| Compound | Space group | System | Functional | Remark | m_e* [m_e] |
|---|---|---|---|---|---|
| Ga2SeTe3Tl2 | No. 28 | - | GGA-PBE | doubtful | 0.50 |
| Ge3N8Si3 | No. 174 | -2% biaxial strain in the (0001) plane | GGA-PBEsol | - | 0.39 |